DFT results

When LaB5C (P4mm) is calculated with GGA-PBE, the lowest optical phonon at the zone centre (negative if imaginary) is 179.0 cm⁻¹.
We ran r2SCAN+D3(BJ) on Si_N (site 2 of 6) in Ga₇AlN₈ (Cm) (1/24 substitution) and found that its net spin moment of the cell is 1 μB and its largest spin moment on one atom is 0.169 μB.
We ran GGA-PBE on the (010) surface plane of HfSn₃O₈ (Cmmm) (d_slab = 6.9 Å) and found that its mean distance to the nearest neighbour is 2.020 Å, its distance between the film's outermost nuclei is 6.530 Å and its shortest distance between two atoms is 1.930 Å.
When the (11-20) surface of Al2PAs (R3m) (5.9 Å film) is calculated with r²SCAN, the surface energy is 1.00 J/m².